Simulation summary

(benzene)(1,3-cyclohexadiene)ruthenium adsorbed on bare W(110), coverage 0.88 per nm², intact by r2SCAN+rVV10 (remark: partly dissociated, with a bond stretched by over 18%) -> shortest bond from adsorbate Ru to surface W 2.36 Å, largest change in Ru-C bond length on adsorption 2.245 Å, largest change in C-C bond length on adsorption 0.100 Å, largest change in C-H bond length on adsorption 0.049 Å
Se-doped In2O3 (Ia-3, 4.8×10²⁰ cm⁻³, 1.04% of O sites substituted), periodic array of neutral dopants, at the undoped r2SCAN lattice, no spin-orbit coupling by r²SCAN (remark: not checked against measurements) -> calculated mean energy of the Se p level in the gap (above the valence band edge) 0.67 eV, calculated bottom of the Se p level in the gap (above the valence band edge) 0.65 eV, calculated top of the Se p level in the gap (above the valence band edge) 0.68 eV, filling of the Se p level in the gap 100 %, share on Se of the Se p level in the gap 29 %
ordered Hf0.5Zr0.5O2 in #7, hafnium-site tantalum paired with hafnium-site strontium, polar orthorhombic phase, Hf and Zr in alternate (001) planes, charge 0, spin 1/2, about C1 symmetry, nucleus: Sr with 8 O at 2.32 to 3.05 Å, part of the defect, 2.33 Å from the atom with the most spin by HSE06 (remark: this charge is never the stable one) -> net spin on the atom (in its Voronoi cell) 0.021 electrons, net s spin on the atom (in its PAW sphere) 0.008 electrons, net p spin on the atom (in its PAW sphere) 0.013 electrons, net d spin on the atom (in its PAW sphere) 0.013 electrons, net f spin on the atom (in its PAW sphere) 0.003 electrons
β-silicon nitride, silicon-site magnesium paired with silicon-site boron, charge 0, spin 1/2, about C1 symmetry, nucleus: B with 3 N at 1.48 to 1.50 Å, part of the defect, 2.75 Å from the atom with the most spin by HSE06 (remark: in a test radical the isotropic part was over 25% off the all-electron value) -> principal ¹¹B hyperfine value (smallest in size) -0.51 MHz, principal ¹¹B hyperfine value (middle in size) -1.05 MHz, principal ¹¹B hyperfine value (largest in size) 1.69 MHz, core-polarization part of the isotropic ¹¹B hyperfine coupling 0.47 MHz
single Mo adatom at a triangular-microfacet step edge (B step) on the (0001) face of Ti by RPBE (remark: the same calculation in r2SCAN+rVV10 missed its lab check on barriers; the adatom is metastable, as it's lower once it enters or rearranges the surface; it may sink or react before it hops) -> hopping barrier on the upper terrace 0.139 eV, hopping barrier along the step's foot 0.215 eV, barrier for descending the step by exchange, from its upper edge 0.037 eV, Ehrlich-Schwoebel barrier by exchange (descent saddle less terrace saddle) -0.882 eV
MgO in Fm-3m, vanadium (V, which isn't a vacancy) on Mg's site, in its lowest form at each charge by HSE06 (remark: the supercell may bias an open shell's anisotropy; not checked against measurements) -> lowest principal value of the elastic dipole (positive if it expands the crystal) (charge +2, Fermi level at the valence band top) 1.2 eV, middle principal value of the elastic dipole (positive if it expands the crystal) (charge +2, Fermi level at the valence band top) 2.1 eV, highest principal value of the elastic dipole (positive if it expands the crystal) (charge +2, Fermi level at the valence band top) 2.1 eV
silicon-rich hydrogenated amorphous silicon nitride (SiN:H) with 13% H (modelled as Si52N56H16), one NH3 molecule, at one cell's bottleneck, in a ring of 10 Si and 6 N atoms, centred 1.33 Å from the nearest atom of the undisturbed glass, closest contact H to H 1.65 Å by r2SCAN+rVV10 (remark: not checked against measurements; the glass is a bond-switching model; for the intact gas, which may also react with the glass; a lower path may be missing) -> barrier to permeation (highest point of the easiest path through the glass, relative to the free gas) 1.80 eV, barrier to diffusion (highest point of the easiest path through the glass, relative to the lowest site) 2.28 eV, zero-point correction to the barrier to permeation 0.15 eV
V_N–H complex near the Al2O3/GaN(0001) interface, 1.5 Å into the GaN from interface 1, the Ga face, (0001), of GaN against Al2O3 by r²SCAN (remark: one site in one model; the defect moves or rebonds away from this site; includes a wider rearrangement of the stack; not checked against measurements) -> binding energy (positive if bound) relative to a free H atom (charge +1 before and after) 0.50 eV
otherwise H-covered InN(0001), reaction GaCH3(g) + NH2* → NH(GaH(CH3))* (insertion in a surface bond) at a surface In atom, H on three top atoms in four, a neighbouring In bears H, 1.30 nm² cell by transition-state theory on HSE06-D3(BJ)//r2SCAN+rVV10 (remark: not checked against measurements; its electronic state is in doubt; the path was followed in a higher electronic state; the surface has already gained unpaired spins; the surface rearranged as it relaxed) -> log10 of the rate constant of crossing the barrier in s⁻¹ (from the adsorbed state, 400 °C) 2.7, log10 of the rate constant of crossing the barrier in s⁻¹ (from the adsorbed state, 550 °C) 4.7, log10 of the rate constant of crossing the barrier in s⁻¹ (from the adsorbed state, 700 °C) 6.1
hydroxylated monoclinic HfO2(-111) surface (2.3 terminal OH/nm², 2.3 bridging OH/nm²), Cl atom (bonded to Hf, and to Hf of the surface) of intact adsorbed HfCp2Cl2, coverage 0.76 per nm² by r2SCAN on r2SCAN+rVV10 geometries -> Bader charge of Cl (ground state) -0.70 e, Bader charge of Cl (with the core hole, counting its charge) -0.01 e, adsorbate's gain of Bader electrons with the core hole (which overstates the charge transfer) 0.17
TiN(111), with a full layer of NH in the places of the next N, O atom (in CO2; bonded to C; accepting 2 H bonds from N) of reacted CO2 (turned into CHNO2 (with NH from the slab, on Ti)), coverage 1.08 per nm² by RPBE ΔSCF on r2SCAN+rVV10 geometries (remark: not checked against measurements; an idealized termination; other products may be lower) -> core-level O 1s binding-energy shift (relative to O bonded to C in gaseous CO2, after adding the adsorbate-free surface's work function) -8.06 eV
GeO2 (amorphous), one Ar atom, at one cell's bottleneck, in a ring of 7 Ge and 7 O atoms, centred 1.51 Å from the nearest atom of the undisturbed glass, closest contact Ar to O 2.69 Å by r2SCAN on r2SCAN+rVV10 geometries (remark: not checked against measurements; a learned potential made the glass) -> barrier to permeation (highest point of the easiest path through the glass, relative to the free gas) 1.88 eV, barrier to diffusion (highest point of the easiest path through the glass, relative to the lowest site) 1.98 eV
amorphous In-Zn-O with In:Zn = 1:3, Zn atom (bonded to 4 O; 3.00 Å from the defect) at interstitial H (charge -1; as H on metal; nearest metals Zn at 1.6 Å, Zn at 1.7 Å, In at 3.0 Å, Zn at 3.0 Å and In at 3.1 Å) by r²SCAN (remark: not checked against measurements; a learned potential made the glass; the structure isn't a minimum in HSE06; usually not the lowest form at this charge; without the cell's charged background, about 0.2 eV higher per unit of positive charge; with the core hole its sign may differ) -> initial-state Zn 1s binding-energy shift (relative to its element's mean in the defect-free film) -0.22 eV, initial-state Zn 1s binding-energy shift (relative to the same atom without the defect) -0.06 eV
AuAl2 (purple plague) in #225, vacancy-mediated tin diffusion, on Al's site, paired with a vacancy of Al by r²SCAN (remark: not checked against measurements; activation energies built on it missed their lab check) -> migration barrier (in all three dimensions) 1.13 eV, top of the highest hop in which the guest moves (above the lowest guest-vacancy pair) 1.11 eV
dimerized Ge(100)-(2×1) with one terminal Ge-F bond per dimer atom, etch step (*Ge)2(*GeF)GeF + H2O(g) + H2O(g) → (*Ge)2(*GeF)Ge(OH) + HF(g) + H2O(g) (H2O replacing F, with a second H2O as the proton's relay), 1.28 nm² cell by RPBE//r2SCAN+rVV10 (remark: r2SCAN+rVV10 missed its lab check on barriers) -> activation barrier (from the adsorbed state) 0.19 eV, transition-state energy (relative to the separated reactants) -0.15 eV, reverse barrier (from the adsorbed products) 0.15 eV, overall barrier (largest rise from any state to a later one, desorption included) 0.57 eV
the reaction AlCl3* → AlCl2* + Cl* on Al/Sc-terminated Al3Sc(111) precovered with 2.5 (MeCp) per nm², 2.03 nm² cell by r2SCAN+rVV10//rev-vdW-DF2 (remark: the same calculation in rev-vdW-DF2 missed its lab check on clean surfaces' barriers; the saddle has no imaginary mode on a rigid slab; the surface itself rearranges; the layer rearranges into a higher form than its reference, and a lower one may exist; may include a further rebuilding of the surface; the clean surface's cell may differ in width) -> energy of the transition state less that on the clean surface, both relative to the gas 0.28 eV
SiH2I2 + CH3SH → SiH2ISCH3 + HI (gas-phase protonolysis) by transition-state theory with Eckart tunneling on ωB97M-V//ωB97X-D3(BJ) (remark: this method missed its lab check on rates; part of the path wasn't followed, so the barrier may be higher) -> log10 of the reaction probability per collision (100 °C, high-pressure limit) -15.3, log10 of the reaction probability per collision (200 °C, high-pressure limit) -13.2, log10 of the reaction probability per collision (300 °C, high-pressure limit) -11.8, log10 of the reaction probability per collision (400 °C, high-pressure limit) -10.7
Ti(NMe2)4 adsorbed on bare θ-TaN(0001), ending in Ta, coverage 1.12 per nm², reacted: split into TiC8H23N4 (on Ta) and H (on Ta), 2 C-H bonds opened and 1 Ti-H bond formed by rev-vdW-DF2 (remark: the same calculation in r2SCAN+rVV10 missed its lab check; the surface is metastable, as it has a lower form; other products may be lower) -> reactive adsorption energy from the gas (negative if exothermic) -5.54 eV
monoclinic zirconia in #14, zirconium-site vanadium, in its lowest form at each charge by HSE06 (remark: the supercell may bias an open shell's anisotropy; not checked against measurements) -> slope of the formation energy with tensile biaxial strain in the (001) plane (charge 0) 149 meV/%, slope of the formation energy with tensile strain under uniaxial stress along [100] (charge 0) 28 meV/%
a-In–Ga–Zn–O with cation ratio In:Ga:Zn = 1:1:4, O atom (bonded to 2 In and 2 Zn; 2.97 Å from the defect) at an O vacancy holding two H (charge +2; as one H on metal and a hydroxyl; the missing O was bonded to 1 In, 1 Ga and 2 Zn; nearest metals Ga at 1.9 Å, Zn at 2.0 Å, In at 2.6 Å, Ga at 3.3 Å and Zn at 3.5 Å) by LAK on r2SCAN geometries (remark: such values missed their lab check; a learned potential made the glass; the structure isn't a minimum in HSE06) -> quadrupole coupling C_Q of ¹⁷O 1.85 MHz
SiMe3Cl adsorbed on AlN(10-10), with one F on each top Al and one H on each top N, coverage 1.08 per nm², intact by r2SCAN+rVV10 -> net Bader charge on the adsorbate 0.04 e, vacuum level shift on adsorption -0.83 eV
O vacancy close to the o-HfO2(100)/a-Al2O3 heterointerface, 4.2 Å into the amorphous Al2O3 from interface 1, at a site bonded to 3 Al by TASK (remark: one site in one model; shallow levels aren't counted; a lower structure may be missing) -> stable charge with the Fermi level at the VBM of orthorhombic HfO2 2 e, stable charge with the Fermi level at the CBM of orthorhombic HfO2 0.00 e
free-standing brookite TiO2 nanosheet with (210) faces and 4 cation layers, indexed on a 9.2 × 5.4 × 5.1 Å cell, with 4 H2O taken up on each face per 73 Å² cell by r2SCAN on r2SCAN+rVV10 geometries (remark: not checked against measurements; sensitive to the arrangement of H) -> magnitude of the difference between its faces' vacuum levels 0.38 eV
reaction BH3* + I* → BH2* + HI* on Mo(321) precovered with 6.3 I per nm², 1.11 nm² cell by RPBE//rev-vdW-DF2 (remark: an adsorbed state may be short-lived; the barrier may be too high, as the path starts above the reactants' lowest state; the layer rearranges into a higher form than its reference, and a lower one may exist) -> reverse activation barrier from the separately adsorbed products 0.90 eV
a-InGaZnO4 (low density, 5.24 g/cc), Ga atom (bonded to 4 O; 3.20 Å from the defect) at an O vacancy with one H 2.6 Å away (charge -1; as H on metal; the missing O was bonded to 2 In and 2 Zn; the metals nearest to the vacant site are In at 1.6 Å, In at 2.0 Å, Zn at 2.2 Å, Zn at 2.3 Å and Ga at 3.4 Å) by HSE06 on r2SCAN geometries (remark: such values missed their lab check; a learned potential made the glass; metals trap two of the electrons, and in HSE06 such forms are almost never as stable as charge +1) -> quadrupole coupling C_Q of ⁷¹Ga 26.5 MHz
reactant-side complex (gas-phase protolysis, MoCl4 + CH3CH2OH → Mo(CH3CH2O)Cl3 + HCl), triplet by ωB97M-V//ωB97X-D3(BJ) (remark: not checked against measurements) -> enthalpy at 298 K relative to the separated reactants -82.1 kJ/mol
SiC (silicon carbide) in #186, V on Si's site at the Si core of the Frank partial of vacancy type, 4H polytype, Burgers vector 1/4[0001], line along ⟨11-20⟩, fault plane (0001), lowest core structure found, one defect per 12.3 Å of line by dielectric-dependent r2SCAN hybrid on r2SCAN geometries (remark: the same calculation in r2SCAN missed its lab check in Si) -> binding energy to the dislocation (positive if they attract, charge 0) 1.21 eV
interstitial hydrogen in amorphous indium silicon oxide (In:Si = 14:1) by HSE06 (relaxed in HSE06) (remark: a learned potential made the glass; not checked against measurements; the RPA puts such levels lower in energy) -> standard deviation over sites of the transition level (+1/-1, counting only the hydride at -1) 0.16 eV
clean bixbyite In2O3(111) surface, Cl atom (bonded to 2 In of the surface) of reacted TaCl5 (split into Cl4Ta (on In and O) and Cl (on In)), coverage 0.56 per nm² by r2SCAN+rVV10 (remark: other products may be lower) -> shortest bond length Cl-In (to the surface) 2.52 Å, longest bond length Cl-In (to the surface) 2.76 Å, height above the adsorbate-free surface's top heavy atom 0.9 Å
N dangling bond (backed by two Si) near the interface of Si3N4 on the polar faces of Al0.25Ga0.75N, 2.7 Å into the amorphous Si3N4 from interface 1, the metal face, (0001), of Al0.25Ga0.75N against Si3N4, total charge 0, reaction: N• + H2 → N-H + H by r2SCAN+rVV10 (remark: one path at one site in one model; not checked against measurements) -> reaction energy from separated reactants to separated products -0.08 eV
a shorted capacitor of wurtzite AlN (0001) between Pt(111) electrodes, 8 cation planes thick, fcc Pt strained to fit the film, abrupt single-domain model, with 1 N removed and 1 O added for each outermost cation at its top interface, polarized away from the top interface by TASK on r2SCAN+rVV10 geometries (remark: the same calculation in HSE06 missed its lab check; an electrode reconstructed) -> electron barrier (interface that the polarization points away from) 3.54 eV, electron barrier (interface that the polarization points toward) 4.39 eV, hole barrier (interface that the polarization points away from) 2.49 eV, hole barrier (interface that the polarization points toward) 1.65 eV
single titanium adatom at a close-packed step of Nb(110) by transition-state theory on PBEsol (remark: the same calculation in r2SCAN+rVV10 missed its lab check on barriers; functionals disagree on its spin; only a scale, as the barrier is under 3 kT) -> rate per path of hopping on the terrace (400 °C) 1.2e+11 s⁻¹